SnGeSiO$_6$ in P312
functional: rigid-ion Morse (force field)
remark: without LO-TO splitting
highest zone-center phonon frequency: 912 cm-1

V4Cr2Mn3 in P-3m1
functional: DFT-PBEsol
remark: without LO-TO splitting
highest zone-center phonon frequency: 321 cm-1

Al$_2$Ti$_2$Hf in P4/mbm
functional: DFT-PBEsol
remark: without LO-TO splitting
highest zone-center phonon frequency: 441 cm-1

Mg2LaInSi in I4mm
functional: PET-OMAD-S (machine-learned potential)
remark: without LO-TO splitting
highest zone-center phonon frequency: 304 cm-1

Rb$_2$PBr$_5$ in I4mm
functional: DFT-PBEsol
remark: without LO-TO splitting
highest zone-center phonon frequency: 376 cm-1

AgAu$_2$Mn in I-4m2
functional: DFT-PBEsol
remark: without LO-TO splitting
highest zone-center phonon frequency: 182 cm-1

Ti$_2$Zr$_2$C$_3$N in R-3m
functional: PET-OMAD-S (machine-learned potential)
remark: without LO-TO splitting
highest zone-center phonon frequency: 695 cm-1

Pt$_2$BaAs$_2$ in I4/mmm
functional: MACE-MPA-0 (machine-learned potential)
remark: without LO-TO splitting
highest zone-center phonon frequency: 199 cm-1

Ni$_4$PtSc$_5$ in P4/mmm
functional: DFT-PBEsol
remark: without LO-TO splitting
highest zone-center phonon frequency: 289 cm-1

MoTa$_3$N$_4$ in P2/m
functional: DFT-r2SCAN
remark: without LO-TO splitting
highest zone-center phonon frequency: 610 cm-1

AuKTe$_2$ in P4/mbm
functional: DFT-PBEsol
remark: without LO-TO splitting
highest zone-center phonon frequency: 182 cm-1

RhCo in I41/amd
functional: PET-OMat-S (machine-learned potential)
remark: without LO-TO splitting
highest zone-center phonon frequency: 237 cm-1

PtLaMg$_2$ in Cmcm
functional: PET-OMAD-S (machine-learned potential)
remark: without LO-TO splitting
highest zone-center phonon frequency: 261 cm-1

TlGeSbBr6 in P312
functional: DFT-PBEsol
remark: without LO-TO splitting
highest zone-center phonon frequency: 178 cm-1

Hf2Zr2NbN5 in Imm2
functional: DFT-PBEsol
remark: without LO-TO splitting
highest zone-center phonon frequency: 560 cm-1

CdRb$_2$Cl$_2$Br$_2$ in I4/mmm
functional: DFT-PBEsol
remark: without LO-TO splitting
highest zone-center phonon frequency: 239 cm-1

ordered AlAs$_{0.4}$Sb$_{0.6}$ in R3m
functional: PET-OMAD-S (machine-learned potential)
remark: without LO-TO splitting
highest zone-center phonon frequency: 350 cm-1

Ga$_3$FeMg$_2$ in P6$_3$/mmc
functional: DFT-PBEsol
remark: without LO-TO splitting
highest zone-center phonon frequency: 305 cm-1

AlNi$_4$Fe in C2/m
functional: MACE-MPA-0 (machine-learned potential)
remark: without LO-TO splitting
highest zone-center phonon frequency: 312 cm-1

CoMn$_5$ in P-62m
functional: DFT-PBEsol
remark: without LO-TO splitting
highest zone-center phonon frequency: 298 cm-1

Sn$_2$InAg$_3$ in Cmcm
functional: DFT-PBEsol
remark: without LO-TO splitting
highest zone-center phonon frequency: 185 cm-1

Sn$_5$Pd$_2$La$_4$ in C2/m
functional: DFT-PBEsol
remark: without LO-TO splitting
highest zone-center phonon frequency: 188 cm-1

InAg$_2$Au in I4/mmm
functional: PET-OMat-S (machine-learned potential)
remark: without LO-TO splitting
highest zone-center phonon frequency: 134 cm-1

GaAuZr$_4$ in P4/mcc
functional: DFT-PBEsol
remark: without LO-TO splitting
highest zone-center phonon frequency: 228 cm-1

Bi$_2$SnAu$_2$ in P2$_1$/m
functional: DFT-PBEsol
remark: without LO-TO splitting
highest zone-center phonon frequency: 146 cm-1

Pd$_6$Y$_2$B in R-3m
functional: PET-MAD-S 1.6 (machine-learned potential)
remark: doubtful; without LO-TO splitting
highest zone-center phonon frequency: 497 cm-1

PtZrSi$_2$ in Cmcm
functional: MACE-MPA-0 (machine-learned potential)
remark: without LO-TO splitting
highest zone-center phonon frequency: 432 cm-1

Al$_4$Co$_5$Ta in P4/mmm
functional: DFT-PBEsol
remark: without LO-TO splitting
highest zone-center phonon frequency: 408 cm-1

Ir3PtGa4 in P4/mmm
functional: DFT-PBEsol
remark: without LO-TO splitting
highest zone-center phonon frequency: 251 cm-1

Au$_2$Ni in C2/m
functional: MACE-MPA-0 (machine-learned potential)
remark: without LO-TO splitting
highest zone-center phonon frequency: 199 cm-1

InNi$_5$ in Cmmm
functional: DFT-r2SCAN
remark: doubtful; without LO-TO splitting
highest zone-center phonon frequency: 260 cm-1

BiSb$_3$Se$_4$Te$_2$ in Cm
functional: PET-MAD-S 1.6+D3(BJ) (machine-learned potential)
remark: without LO-TO splitting
highest zone-center phonon frequency: 201 cm-1